First-principles data

Calculations on the tetragonal TiAl3(001)/cubic Tl2PtCl6(110) interface with r2SCAN+rVV10 with HSE06 band edges (remark: this method failed a lab check: a barrier's change between two metals on one substrate) yield a Φ_Bn of 0.266 eV and a Φ_Bp of 2.29 eV.

With r2SCAN+rVV10 with HSE06 band edges, we obtain for P-3m1 Sb2Te(0001) on P63/mmc WSe2(0001) (remark: this method failed a lab check: a barrier's change between two metals on one substrate) a Φ_Bn of 0.611 eV and a Φ_Bp of 0.805 eV.

With r2SCAN+rVV10 with HSE06 band edges, we obtain for the monoclinic MoO2(010)/α-Li2O(111) interface (remark: this method failed a lab check: a barrier's change between two metals on one substrate) a Φ_Bn of 5.76 eV and a Φ_Bp of 0.910 eV.

With r2SCAN+rVV10 with HSE06 band edges, we obtain for the face-centered cubic Pd(111)/wurtzite-derived Zn2PN3(100) interface (remark: this method failed a lab check: a barrier's change between two metals on one substrate) a Φ_Bn of 2.49 eV and a Φ_Bp of 1.72 eV.